{"formula": "Mo2S5SeTa", "case": "sheet", "xc": "PBEsol", "DOS within ~0.2 eV of EF [states/eV per atom]": 0.340}
{"formula": "Mg2PdZn", "sg": "P4/mmm, no. 123", "case": "-3% uniaxial deformation along [110], cell otherwise fixed", "xc": "r2SCAN", "DOS within ~0.2 eV of EF [states/eV per atom]": 0.282}
{"formula": "SeTe2Zn3", "sg": "P-3m1, no. 164", "xc": "rSCAN", "DOS within ~0.2 eV of EF [states/eV per atom]": 0.320}
{"formula": "TaNbCN", "sg": "P3m1", "xc": "optB88-vdW", "DOS within ~0.2 eV of EF [states/eV per atom]": 0.619}
{"formula": "La3NY", "sg": "Pm-3m, no. 221", "xc": "PBEsol", "DOS within ~0.2 eV of EF [states/eV per atom]": 1.043, "Hill shear modulus [GPa]": 29.94, "aggregate Young's modulus Y (VRH) [GPa]": 76.24, "elastic constant C11 [GPa]": 90.06, "elastic constant C12 [GPa]": 38.94, "elastic constant C44 [GPa]": 33.28}
{"formula": "PdPt3", "sg": "R-3m, no. 166", "case": "cell parameters taken from PdNi3", "xc": "PBEsol", "DOS within ~0.2 eV of EF [states/eV per atom]": 1.177, "mean magnitude of the group velocity on the Fermi surface [10⁵ m/s]": 5.363}
{"formula": "AgCu2Ni", "sg": "P2, no. 3", "xc": "PW91", "DOS within ~0.2 eV of EF [states/eV per atom]": 0.501}
{"formula": "CoCuFePd", "sg": "Pmmm, no. 47", "case": "(001) plane strained biaxially by -1.5%", "xc": "PBE", "DOS within ~0.2 eV of EF [states/eV per atom]": 0.782, "mean magnitude of the group velocity on the Fermi surface [10⁵ m/s]": 2.940, "DOS spin polarization near EF [%]": -59.89, "largest atomic spin magnetic moment [μ_B]": 2.916}
{"formula": "ordered Ni2Ge0.5Si0.5", "sg": "P-6m2, no. 187", "xc": "r2SCAN", "DOS within ~0.2 eV of EF [states/eV per atom]": 0.579}
{"formula": "C4GeHf2Si3", "sg": "R3m, no. 160", "case": "+3% (0001) biaxial strain, out-of-plane dimension fixed", "xc": "PBE", "DOS within ~0.2 eV of EF [states/eV per atom]": 0.169}
{"formula": "Ag3Cd", "sg": "Pnnm, no. 58", "case": "(100) plane strained biaxially by +0.5%", "xc": "PBEsol", "DOS within ~0.2 eV of EF [states/eV per atom]": 0.272, "strain-induced change in total energy [meV/atom]": 0.344, "average in-plane normal stress (+ tensile, − compressive) [GPa]": 0.773}
{"formula": "PtTe4V", "sg": "P2/m, no. 10", "xc": "PBE+D3(BJ)", "DOS within ~0.2 eV of EF [states/eV per atom]": 0.586, "DOS spin polarization near EF [%]": 45.44, "largest atomic spin magnetic moment [μ_B]": 1.612}
{"formula": "ordered Mo0.5W0.5N", "sg": "Pmm2, no. 25", "xc": "r2SCAN", "DOS within ~0.2 eV of EF [states/eV per atom]": 0.507, "mean magnitude of the group velocity on the Fermi surface [10⁵ m/s]": 5.639}
{"formula": "Fe2GaRu", "sg": "Fm-3m, no. 225", "xc": "LDA", "DOS within ~0.2 eV of EF [states/eV per atom]": 1.273, "mean magnitude of the group velocity on the Fermi surface [10⁵ m/s]": 1.965, "DOS spin polarization near EF [%]": -19.86, "largest atomic spin magnetic moment [μ_B]": 1.920}
{"formula": "indium bismuthide (InBi)", "sg": "P63/mmc, no. 194", "xc": "PBEsol", "remark": "doubtful", "DOS within ~0.2 eV of EF [states/eV per atom]": 0.611}
{"formula": "I3P3Ti2", "sg": "Pm, no. 6", "case": "cell parameters taken from Hf2P3I3", "xc": "PBE+D3(BJ)", "remark": "doubtful", "DOS within ~0.2 eV of EF [states/eV per atom]": 0.359}